Computed values

otherwise adsorbate-free GaAs(110) surface, reaction H* + H* → H2(g) (recombinative desorption) at two bonded surface atoms (Ga-H and Sb-H), 1.35 nm² surface cell by r2SCAN+rVV10 => d(H–H) at the TS (bond formed) 1.22 Å, R(Ga-H) in the transition-state geometry, bond broken 1.66 Å, R(Sb-H) in the transition-state geometry, bond broken 2.02 Å, lower bound on ν_imag at the transition state 1076 1/cm
hydroxylated α-Al₂O₃(0001), with 15.3 bridging OH per nm², reaction O-AlH2(NMe3)* + H2O → O-AlH(OH)(NMe3)* + H2 (co-reactant's ligand exchange; following O-H* + AlH3(NMe3) → O-AlH2(NMe3)* + H2; the grafted Al is bonded to one O and one OH of the surface), 1.37 nm² supercell by r2SCAN+rVV10 => H–H separation in the transition state (bond formed in the reaction) 0.84 Å, TS bond length of the new Al-O bond 3.73 Å, saddle-point distance R(O···H) of the bond broken in the reaction 1.53 Å, saddle-point distance R(Al···H) of the bond broken in the reaction 1.90 Å